LAK on r2SCAN geometries gives a Ga atom (bonded to 4 O at 1.81 to 1.90 Å) (the lower in coupling of 2 such) in low-density a-InGaZnO₄ model with ρ = 4.75 g·cm⁻³ (pristine, quenched model 8) (remark: such values missed their lab check; a learned potential made the glass) a ⁷¹Ga QCC (C_Q) of 12.9 MHz.